{"formula": "La2MgRh3As4", "sg": "P-4m2", "xc": "r2SCAN", "number of electrons in occupied 5d states per La atom": 2.2, "centre of gravity of the occupied La 5d states with respect to the Fermi energy [eV]": -2.77, "number of electrons in occupied 4f states per La atom": 0.2, "centre of gravity of the occupied La 4f states with respect to the Fermi energy [eV]": -1.79, "number of electrons in occupied 4d states per Rh atom": 8.4, "centre of gravity of the occupied Rh 4d states with respect to the Fermi energy [eV]": -2.66}
{"formula": "NiCa₃P₂", "sg": "Pnma", "xc": "r2SCAN", "number of electrons in occupied 3d states per Ni atom": 9.1, "centre of gravity of the occupied Ni 3d states with respect to the Fermi energy [eV]": -1.70, "number of electrons in occupied 3p states per P atom": 4.8, "centre of gravity of the occupied P 3p states with respect to the Fermi energy [eV]": -3.06}
{"formula": "AmBa₄O₅", "sg": "I4", "xc": "r2SCAN", "number of electrons in occupied 2p states per O atom": 5.2, "centre of gravity of the occupied O 2p states with respect to the Fermi energy [eV]": -3.86}
{"formula": "Ir₂Rh₂Ni₃", "sg": "C2/m", "xc": "r2SCAN", "number of electrons in occupied 3d states per Ni atom": 8.7, "centre of gravity of the occupied Ni 3d states with respect to the Fermi energy [eV]": -2.09, "number of electrons in occupied 4d states per Rh atom": 8.2, "centre of gravity of the occupied Rh 4d states with respect to the Fermi energy [eV]": -3.32, "number of electrons in occupied 5d states per Ir atom": 7.9, "centre of gravity of the occupied Ir 5d states with respect to the Fermi energy [eV]": -3.77}
{"formula": "AlCoTi", "sg": "P6₃/mmc", "xc": "r2SCAN", "number of electrons in occupied 3d states per Ti atom": 3.0, "centre of gravity of the occupied Ti 3d states with respect to the Fermi energy [eV]": -2.04, "number of electrons in occupied 3d states per Co atom": 7.8, "centre of gravity of the occupied Co 3d states with respect to the Fermi energy [eV]": -2.37, "number of electrons in occupied 3p states per Al atom": 2.6, "centre of gravity of the occupied Al 3p states with respect to the Fermi energy [eV]": -3.41}
{"formula": "Pt₄La₂LiSi₃", "sg": "P-4m2", "xc": "r2SCAN", "number of electrons in occupied 3p states per Si atom": 2.9, "centre of gravity of the occupied Si 3p states with respect to the Fermi energy [eV]": -3.71}
{"formula": "Ni₅NbP₆O₂₄", "sg": "R3", "xc": "r2SCAN+U", "number of electrons in occupied 3d states per Ni atom": 8.1, "centre of gravity of the occupied Ni 3d states with respect to the top of the valence band [eV]": -2.58, "number of electrons in occupied 4d states per Nb atom": 2.5, "centre of gravity of the occupied Nb 4d states with respect to the top of the valence band [eV]": -5.10, "number of electrons in occupied 3p states per P atom": 1.0, "centre of gravity of the occupied P 3p states with respect to the top of the valence band [eV]": -5.24}
{"formula": "C₁₆H₁₃BrFN₃O₂S", "sg": "P-1", "xc": "r2SCAN+rVV10", "number of electrons in occupied 2p states per F atom": 5.2, "centre of gravity of the occupied F 2p states with respect to the top of the valence band [eV]": -6.35}
{"formula": "AlMnCrB₂", "sg": "Amm2", "xc": "r2SCAN", "number of electrons in occupied 2p states per B atom": 2.6, "centre of gravity of the occupied B 2p states with respect to the Fermi energy [eV]": -5.65}
{"formula": "TcRb₂ClF₅", "sg": "I4mm", "xc": "r2SCAN", "number of electrons in occupied 4p states per Rb atom": 6.0, "centre of gravity of the occupied Rb 4p states with respect to the top of the valence band [eV]": -9.26, "number of electrons in occupied 4d states per Tc atom": 4.6, "centre of gravity of the occupied Tc 4d states with respect to the top of the valence band [eV]": -3.17, "number of electrons in occupied 3p states per Cl atom": 5.5, "centre of gravity of the occupied Cl 3p states with respect to the top of the valence band [eV]": -2.20}
{"formula": "Zr₃LaF₁₅", "sg": "R3m", "xc": "r2SCAN", "number of electrons in occupied 2p states per F atom": 5.5, "centre of gravity of the occupied F 2p states with respect to the top of the valence band [eV]": -1.75}
{"formula": "PbCuPr", "sg": "P6₃/mmc", "xc": "r2SCAN", "number of electrons in occupied 5d states per Pr atom": 2.1, "centre of gravity of the occupied Pr 5d states with respect to the Fermi energy [eV]": -2.11, "number of electrons in occupied 3d states per Cu atom": 9.8, "centre of gravity of the occupied Cu 3d states with respect to the Fermi energy [eV]": -3.01, "number of electrons in occupied 6s states per Pb atom": 1.5, "centre of gravity of the occupied Pb 6s states with respect to the Fermi energy [eV]": -9.13}
{"formula": "ordered ScGa₁.₅Al₁.₅", "sg": "Pmmm", "xc": "r2SCAN", "number of electrons in occupied 3d states per Sc atom": 2.2, "centre of gravity of the occupied Sc 3d states with respect to the Fermi energy [eV]": -2.27, "number of electrons in occupied 4s states per Ga atom": 1.1, "centre of gravity of the occupied Ga 4s states with respect to the Fermi energy [eV]": -6.77, "number of electrons in occupied 4p states per Ga atom": 2.2, "centre of gravity of the occupied Ga 4p states with respect to the Fermi energy [eV]": -3.74}
{"formula": "InCuAg₂Se₄", "sg": "I-42m", "xc": "r2SCAN", "number of electrons in occupied 4d states per Ag atom": 9.7, "centre of gravity of the occupied Ag 4d states with respect to the Fermi energy [eV]": -4.28, "number of electrons in occupied 3d states per Cu atom": 9.6, "centre of gravity of the occupied Cu 3d states with respect to the Fermi energy [eV]": -2.01, "number of electrons in occupied 5s states per In atom": 1.1, "centre of gravity of the occupied In 5s states with respect to the Fermi energy [eV]": -6.12}
{"formula": "Mo₂EuKO₈", "sg": "P-1", "xc": "r2SCAN", "number of electrons in occupied 3p states per K atom": 6.0, "centre of gravity of the occupied K 3p states with respect to the top of the valence band [eV]": -10.39, "number of electrons in occupied 5d states per Eu atom": 1.1, "centre of gravity of the occupied Eu 5d states with respect to the top of the valence band [eV]": -3.05, "number of electrons in occupied 4f states per Eu atom": 6.2, "centre of gravity of the occupied Eu 4f states with respect to the top of the valence band [eV]": -1.01}
{"formula": "ScZrAuZn", "sg": "Pmm2", "xc": "r2SCAN", "number of electrons in occupied 3d states per Sc atom": 2.0, "centre of gravity of the occupied Sc 3d states with respect to the Fermi energy [eV]": -2.09, "number of electrons in occupied 4d states per Zr atom": 3.3, "centre of gravity of the occupied Zr 4d states with respect to the Fermi energy [eV]": -1.85, "number of electrons in occupied 5d states per Au atom": 9.5, "centre of gravity of the occupied Au 5d states with respect to the Fermi energy [eV]": -5.26}
{"formula": "Pr(HPO₃)(H₂PO₂)·2H₂O", "sg": "P2₁2₁2₁", "xc": "r2SCAN+rVV10", "number of electrons in occupied 5d states per Pr atom": 1.1, "centre of gravity of the occupied Pr 5d states with respect to the top of the valence band [eV]": -3.13, "number of electrons in occupied 1s states per H atom": 0.7, "centre of gravity of the occupied H 1s states with respect to the top of the valence band [eV]": -4.76, "number of electrons in occupied 3p states per P atom": 1.7, "centre of gravity of the occupied P 3p states with respect to the top of the valence band [eV]": -4.89}
{"formula": "K3YAc2Se6", "sg": "C2/m", "xc": "r2SCAN+rVV10", "number of electrons in occupied 3p states per K atom": 6.0, "centre of gravity of the occupied K 3p states with respect to the top of the valence band [eV]": -12.82, "number of electrons in occupied 4d states per Y atom": 1.7, "number of electrons in occupied 6d states per Ac atom": 1.8, "number of electrons in occupied 5f states per Ac atom": 0.5, "centre of gravity of the occupied Ac 5f states with respect to the top of the valence band [eV]": -1.79}
{"formula": "FeCu₂GeS₄", "sg": "I-4", "xc": "r2SCAN", "number of electrons in occupied 3d states per Cu atom": 9.7, "centre of gravity of the occupied Cu 3d states with respect to the top of the valence band [eV]": -2.07, "number of electrons in occupied 3d states per Fe atom": 6.4, "centre of gravity of the occupied Fe 3d states with respect to the top of the valence band [eV]": -3.02, "number of electrons in occupied 4s states per Ge atom": 1.3, "centre of gravity of the occupied Ge 4s states with respect to the top of the valence band [eV]": -10.67}
{"formula": "KGaUBr6", "sg": "P-31c", "xc": "r2SCAN+U", "number of electrons in occupied 5f states per U atom": 2.8, "centre of gravity of the occupied U 5f states with respect to the top of the valence band [eV]": -0.99, "number of electrons in occupied 4p states per Br atom": 5.3, "centre of gravity of the occupied Br 4p states with respect to the top of the valence band [eV]": -2.15}
{"formula": "AlZnNi₄Zr₂", "sg": "P-3m1", "xc": "r2SCAN", "number of electrons in occupied 3p states per Al atom": 2.5, "centre of gravity of the occupied Al 3p states with respect to the Fermi energy [eV]": -3.09}
{"formula": "InZnAu₆", "sg": "Fmmm", "xc": "r2SCAN", "number of electrons in occupied 5p states per In atom": 2.6, "centre of gravity of the occupied In 5p states with respect to the Fermi energy [eV]": -4.30}
{"formula": "Ca2MgAu3Ga4", "sg": "P-4m2", "xc": "r2SCAN", "number of electrons in occupied 5d states per Au atom": 9.6, "centre of gravity of the occupied Au 5d states with respect to the Fermi energy [eV]": -5.19, "number of electrons in occupied 4s states per Ga atom": 1.4, "centre of gravity of the occupied Ga 4s states with respect to the Fermi energy [eV]": -6.38, "number of electrons in occupied 4p states per Ga atom": 2.7, "centre of gravity of the occupied Ga 4p states with respect to the Fermi energy [eV]": -2.82}
{"formula": "Nb4InC3", "sg": "P63/mmc", "xc": "r2SCAN", "number of electrons in occupied 4d states per Nb atom": 4.0, "centre of gravity of the occupied Nb 4d states with respect to the Fermi energy [eV]": -3.84, "number of electrons in occupied 5s states per In atom": 1.1, "centre of gravity of the occupied In 5s states with respect to the Fermi energy [eV]": -6.17, "number of electrons in occupied 5p states per In atom": 2.1, "centre of gravity of the occupied In 5p states with respect to the Fermi energy [eV]": -3.50}
{"formula": "ordered CaMg₀.₅Zn₀.₅", "sg": "Cmcm", "xc": "r2SCAN", "number of electrons in occupied 3d states per Zn atom": 10, "centre of gravity of the occupied Zn 3d states with respect to the Fermi energy [eV]": -7.13}
{"formula": "Au₂Pt₄Pd₃", "sg": "P3m1", "xc": "r2SCAN", "number of electrons in occupied 4d states per Pd atom": 9.3, "centre of gravity of the occupied Pd 4d states with respect to the Fermi energy [eV]": -2.46, "number of electrons in occupied 5d states per Pt atom": 8.9, "centre of gravity of the occupied Pt 5d states with respect to the Fermi energy [eV]": -3.05, "number of electrons in occupied 5d states per Au atom": 9.7, "centre of gravity of the occupied Au 5d states with respect to the Fermi energy [eV]": -4.15}
{"formula": "Mg2Zn3Ga3", "sg": "Pmmm", "xc": "r2SCAN", "number of electrons in occupied 3d states per Zn atom": 10, "centre of gravity of the occupied Zn 3d states with respect to the Fermi energy [eV]": -7.76, "number of electrons in occupied 4s states per Ga atom": 1.5, "centre of gravity of the occupied Ga 4s states with respect to the Fermi energy [eV]": -6.19, "number of electrons in occupied 4p states per Ga atom": 2.9, "centre of gravity of the occupied Ga 4p states with respect to the Fermi energy [eV]": -3.61}
{"formula": "Rb3TeO4F", "sg": "P-43m", "xc": "r2SCAN", "number of electrons in occupied 2p states per O atom": 5.0, "centre of gravity of the occupied O 2p states with respect to the top of the valence band [eV]": -1.25, "number of electrons in occupied 2p states per F atom": 5.8, "centre of gravity of the occupied F 2p states with respect to the top of the valence band [eV]": -0.15}
{"formula": "Rb₂In₂Te₆O₁₆", "sg": "P-1", "xc": "r2SCAN", "number of electrons in occupied 4p states per Rb atom": 6.0, "centre of gravity of the occupied Rb 4p states with respect to the top of the valence band [eV]": -8.56, "number of electrons in occupied 5s states per In atom": 0.5, "centre of gravity of the occupied In 5s states with respect to the top of the valence band [eV]": -5.24, "number of electrons in occupied 5p states per In atom": 0.7, "centre of gravity of the occupied In 5p states with respect to the top of the valence band [eV]": -3.73}
{"formula": "NpSc₃Rb₃S₈", "sg": "R-3m", "xc": "r2SCAN+rVV10", "number of electrons in occupied 4p states per Rb atom": 6.0, "centre of gravity of the occupied Rb 4p states with respect to the top of the valence band [eV]": -10.97, "number of electrons in occupied 3d states per Sc atom": 1.6, "number of electrons in occupied 6d states per Np atom": 2.4, "number of electrons in occupied 5f states per Np atom": 3.9, "centre of gravity of the occupied Np 5f states with respect to the top of the valence band [eV]": -0.82}
{"formula": "Ga₂Zn₇Ag₂", "sg": "C2/m", "xc": "r2SCAN", "number of electrons in occupied 4d states per Ag atom": 9.8, "centre of gravity of the occupied Ag 4d states with respect to the Fermi energy [eV]": -5.80, "number of electrons in occupied 3d states per Zn atom": 10, "centre of gravity of the occupied Zn 3d states with respect to the Fermi energy [eV]": -7.93, "number of electrons in occupied 4s states per Ga atom": 1.6, "centre of gravity of the occupied Ga 4s states with respect to the Fermi energy [eV]": -6.68}
{"formula": "Ti₂Hf₃Sc", "sg": "P-62m", "xc": "r2SCAN", "number of electrons in occupied 3d states per Sc atom": 1.9, "centre of gravity of the occupied Sc 3d states with respect to the Fermi energy [eV]": -1.29, "number of electrons in occupied 5d states per Hf atom": 3.2, "centre of gravity of the occupied Hf 5d states with respect to the Fermi energy [eV]": -1.52, "number of electrons in occupied 3d states per Ti atom": 2.8, "centre of gravity of the occupied Ti 3d states with respect to the Fermi energy [eV]": -1.11}